Calculated properties

compound, space group, system, theory, remark, electron effective mass m* [mₑ], measured
ordered Zr0.25Hf0.75O2, Cmmm, under +3.6% shear between [001] and [100], PBE, -, 0.86, -
ordered In0.5Ga0.5Se, R3m, -, PBE+D3, -, 0.08, -
chalcopyrite copper aluminium disulphide, -, -, revPBE+D3(BJ), -, 0.21, "electron mass 0.12 m_e (single crystal, exciton reflectivity analysis)"
beta-sodium acid sulfate, -, -, r2SCAN, -, 0.55, -
Cu2O6SnW, R-3, -, PBEsol, -, 0.91, -
gamma-tungstia, -, -, mBJ, doubtful, 0.44, "electron mass 0.9 m_e (298 K, approximate value)"
Ba3O5Ti, I4/mcm, P = 16 GPa, PBE, doubtful, 1.25, -
Ge6Si5Sn, Pm, -1.6% uniaxial deformation along [100], PBE, doubtful: the gap is so narrow that the bands may be inverted, 0.14, -